compound & space group & theory & remark & bulk-to-shear modulus ratio & longitudinal speed of sound [km s⁻¹] & speed of sound (transverse waves) [km s⁻¹] & average sound velocity [km s⁻¹] & Debye temperature [K] & amorphous limit of the lattice thermal conductivity [W/(m·K)] \\
\hline
tetragonal Ba-Sr-In compound BaSr2In3 & P4/mmm, No. 123 & r2SCAN meta-GGA & metallic, and in good metals electrons carry most of the heat & 1.63 & 3.19 & 1.85 & 2.05 & 187 & 0.36 \\
Bi2CoPdO6 & P21/c & r²SCAN+U & - & 1.99 & 4.38 & 2.41 & 2.68 & 346 & 0.96 \\